Calculated properties

Compound  Case  Theory  Remark  Mean ICOHP for F-Al pairs where the added F binds to 1 Al [eV]  Mean ICOBI per F–Al bond, added F with 1 Al neighbors
restructured a-Al<sub>2</sub>O<sub>3</sub> with OH groups after adsorption of 1.8 HF molecules per nm²  periodic surface cell, 1.11 nm² in area  r2SCAN+rVV10  a rebuilt layer, which a real surface needn't reach; from a provisional projection; one patch of a glass that a learned potential made  -7.31  0.59